Q: What does PET-OMat-S (machine-learned potential) give for ThNBr (space group #129) ((001) in-plane biaxial strain of -0.5%) (remark: doubtful: it relaxed to a cell whose proportions differ from the given one's by over 8%)?
A: The average volume per atom is 24 Å3/atom.

Task: estimate the DFT-r2SCAN result for MgCN2 (space group #194) (-2.4% uniaxial deformation along [1-100]).
Answer: average volume per atom 11 Å3/atom

Q: What does DFT-HSE06 give for TlIn4I5 (space group Immm)?
A: The average volume per atom is 44 Å3/atom.

Q: What does DFT-PBEsol give for MgPtPd2 (space group #123)?
A: The average volume per atom is 15 Å3/atom.

Task: estimate the DFT-PBEsol result for Ta2WAl (space group #123).
Answer: average volume per atom 17 Å3/atom

Task: estimate the DFT-r2SCAN result for Cs2AgTaSe4 (space group #70) (+2% uniaxial deformation along [010]).
Answer: average volume per atom 37 Å3/atom

Task: estimate the DFT-PBEsol result for Ta2TiFe3Co3Si3 (space group #44).
Answer: average volume per atom 12 Å3/atom

Q: What does vdW-DF2 give for FeRuRh10 (space group #12) (remark: not the ground state)?
A: The average volume per atom is 15 Å3/atom.